We ran PBEsol on an unsupported nanowire of diameter 0.63 nm with its axis along [100], made of platinum in #225 (8 atoms per repeat) (remark: another spin state competes) and found that its DOS at E<sub>F</sub> is 2.35 states/(eV atom).
When the fcc Cu(111) / Si-terminated fluorite CoSi2(111) junction (listed from the bottom up, matched at 7:3 surface cells, strained by up to 1.4%, each crystal's close-packed rows turned from the last one's by 11°) is calculated with r2SCAN + Landauer transport (remark: this method missed its lab check on sharp joins of pure metals; an idealized interface), the specific resistance (resistance × area) is 1.77 fΩ m², the mean reflection coefficient for electrons arriving from the bottom Cu layer is 68.5 %, the mean R for electrons entering the interface from the upper CoSi<sub>2</sub> is 56.8 % and the Landauer–Büttiker conductance per unit area is 0.3531 ×10¹⁵ S/m².
We ran RPBE//rev-vdW-DF2 on *SiHCH<sub>2</sub>CHCH<sub>2</sub> → *CH<sub>2</sub>CHCH<sub>2</sub> + *SiH on the Si-terminated (111) facet of CoSi<sub>2</sub> (remark: not checked against measurements) and found that its surface reaction energy ΔE, each adsorbate in its own cell is -0.22 eV.
When the gas-phase dissociative electron attachment e⁻ + Nb(O)Me2 → Nb(O)Me⁻ + CH3 is calculated with r2SCAN-D4//ωB97X-D3(BJ) (remark: not checked against measurements; a ground state's spin is unsure), the thermochemical threshold at 0 K is 1.89 eV.
When Mg<sub>Ga</sub> in monoclinic gallium sesquioxide (charge +1, spin 1, on the Ga site with 6 O at a mean 2.00 Å, about C1 symmetry, nucleus: Ga with 4 O at 1.81 to 1.90 Å, 3.34 Å from the atom with the most spin) is calculated with DD-PBE0 on HSE06 geometries (remark: the sign means little, as η is near 1), the ⁶⁹Ga quadrupole coupling constant is -28.4 MHz.
We ran r2SCAN-D4//PBE0-D3(BJ) on the gas-phase reaction MgEt2 + NH3 → MgEt(NH2) + C2H6 (remark: not checked against measurements; the barrier from the reactants' complex may be much higher) and found that its apparent enthalpy barrier of the single step at 298 K, relative to infinitely separated reactants is -15.8 kJ/mol.
We ran r2SCAN + a Boltzmann size-effect model on α-LiBi ((100) top surface, current along [010], single crystal with fully diffuse surfaces) (remark: not checked against measurements; its bulk resistivity comes from a calculation that missed its lab check) and found that its film resistivity ρ at t = 5 nm, T = 295 K is 14.2 μΩ-cm, its film resistivity ρ at t = 10 nm, T = 295 K is 11.9 μΩ-cm and its film resistivity ρ at t = 20 nm, T = 295 K is 10.8 μΩ-cm.
We ran HSE06 on r2SCAN geometries on ZnO (space group P63mc) doped with 2.6×10²¹ cm⁻³ Ti (6.25% of the Zn sublattice) (periodic array of neutral dopants, at the undoped r2SCAN lattice, no spin-orbit coupling) (remark: not checked against measurements) and found that its calculated intrinsic band gap of the host material is 2.514 eV.
We ran HSE06 on silicon-doped phosphorene, silicon on the phosphorus site, free-standing monolayer (remark: such values missed their lab check) and found that its acceptor ionization energy (−/0) is 1.03 eV, its (−/0) thermodynamic transition level below the conduction band edge is 0.56 eV and its (0/-1) transition level referenced to vacuum is -4.43 eV.
When the etch step *Zr + *OH + HCl(g) → *Zr-Cl + H2O(g) (HCl turning OH into H2O; once the site has reacted with 1 HCl) on bare monoclinic ZrO2(-111) (1.33 nm² cell) is calculated with transition-state theory on ωB97M-V//r2SCAN+rVV10 (remark: not checked against measurements; the products lie above the transition state), the log10 k (k in s⁻¹) at 25 °C, starting from the adsorbed state is 11.4, the log10 k (k in s⁻¹) at 250 °C, starting from the adsorbed state is 11.9 and the log10 k (k in s⁻¹) at 600 °C, starting from the adsorbed state is 12.1.
When the rhodium (211) surface with adsorbed SiCl (1.07 nm² cell) is calculated with rev-vdW-DF2, the mean formation energy per adsorbate at 0.9 per nm², referenced to SiH<sub>4</sub>(g), HCl(g) and H<sub>2</sub>(g) is -3.66 eV, the mean formation energy per adsorbate at 2.8 per nm², referenced to SiH<sub>4</sub>(g), HCl(g) and H<sub>2</sub>(g) is -3.65 eV, the mean formation energy per adsorbate at 3.7 per nm², referenced to SiH<sub>4</sub>(g), HCl(g) and H<sub>2</sub>(g) is -3.51 eV, the mean formation energy per adsorbate at 5.6 per nm², referenced to SiH<sub>4</sub>(g), HCl(g) and H<sub>2</sub>(g) is -3.23 eV, the mean formation energy per adsorbate at 7.5 per nm², referenced to SiH<sub>4</sub>(g), HCl(g) and H<sub>2</sub>(g) is -3.08 eV and the mean formation energy per adsorbate at 9.4 per nm², referenced to SiH<sub>4</sub>(g), HCl(g) and H<sub>2</sub>(g) is -2.85 eV.
We ran scalar-relativistic LDA on an isolated neutral K–Rb atom pair (lowest electronic state found, relative to the separate atoms) (remark: not checked against measurements) and found that its energy relative to the separated atoms at R = 1.2 Å is 68.60 eV, its energy relative to the separated atoms at R = 1.3 Å is 48.78 eV, its energy relative to the separated atoms at R = 1.4 Å is 34.89 eV, its energy relative to the separated atoms at R = 1.5 Å is 25.09 eV, its energy relative to the separated atoms at R = 1.6 Å is 18.04 eV and its energy relative to the separated atoms at R = 1.8 Å is 9.236 eV.
When Fe<sub>Si</sub> in α-quartz silicon(IV) oxide (net spin 4 μB at charge 0 and 5 μB at charge -1, in a metastable form at charge -1) is calculated with HISS (remark: this method missed its lab check), the acceptor ionization energy (−/0) is 2.58 eV and the (−/0) thermodynamic transition level below the conduction band edge is 6.39 eV.
We ran PBE0-D3(BJ)//ωB97X-D3(BJ) on dissociative electron capture by gaseous WFCl<sub>2</sub> to give WFCl⁻ and atomic chlorine (remark: not checked against measurements; a ground state's spin is unsure) and found that its thermochemical threshold at 0 K is 2.84 eV.
When LiPt in #187 is calculated with r²SCAN (remark: not checked against measurements), the G/A (ballistic) across (0001) is 0.248 ×10¹⁵ S/m², the G/A (ballistic) across (10-10) is 0.900 ×10¹⁵ S/m², the G/A (ballistic) across (11-20) is 0.949 ×10¹⁵ S/m², the G/A (ballistic) across (10-11) is 0.805 ×10¹⁵ S/m² and the average Sharvin conductance per unit area over all plane orientations is 0.772 ×10¹⁵ S/m².
We ran ωB97M-V//PBE0-D3(BJ) on the gas-phase reaction WCl5(py) → WCl5 + pyridine (py: pyridine) (remark: this method missed its lab check; spin-orbit coupling is treated only roughly) and found that its bond dissociation enthalpy at 298 K is 122.6 kJ/mol, its reaction Gibbs energy, Δ<sub>r</sub>G, at T = 298 K and p = 1 bar is 71 kJ/mol, its reaction Gibbs energy, Δ<sub>r</sub>G, at T = 500 K and p = 1 bar is 36 kJ/mol and its reaction Gibbs energy, Δ<sub>r</sub>G, at T = 700 K and p = 1 bar is 1 kJ/mol.